DFT-HSE06 predicts that Pt-site Au in PtPdCuSn in No. 119 (1 in 8) has a density of states within about 0.4 eV of the Fermi level of 0.304 states/eV per atom.